DFT results

DFT (PBE) run on chalcopyrite AlCuSe2(110) [I-42d, no. 122], slab thickness = 5.9 Å finished: electron affinity = 4.52 eV
PW91 run on HfSe2SnTe2, 2D sheet finished: mean density of states in a window of roughly ±0.4 eV centred on EF = 0.277 states/eV per atom
PBE+rVV10L+U run on Cr2BrCl5, sheet finished: magnetic moment = 0.75 μB per atom
HSE06@PBE run on CaF2HfO2(11-20) [R3m, no. 160], slab thickness = 3.7 Å finished: theoretical E_gap = 6.20 eV
PBE+D3(BJ) run on Te2Zr [P-3m1, no. 164], 2D sheet, layer count 2 finished: average nearest-neighbor distance ⟨dNN⟩ = 2.892 Å, distance between the outermost atomic planes = 10.26 Å, mean interlayer d-spacing = 6.596 Å
MACE-MPA-0 (machine-learned potential) run on CdPbSSe [R3m, no. 160], neutral lead vacancy (V(Pb)), supercell size: 28 atoms, reference: pure elements (remark: doubtful: it includes the strain energy of another functional's geometry) finished: formation enthalpy = 1.39 eV
PET-OMat-S (machine-learned potential) run on Ge4SSnTe4(11-20) [R3m, no. 160], slab thickness = 8.4 Å finished: γ_surf = 0.20 J m-2
revPBE run on beta-tin Si(001), slab thickness = 10.5 Å finished: mean density of states in a window of roughly ±0.2 eV centred on EF = 0.338 states/eV per atom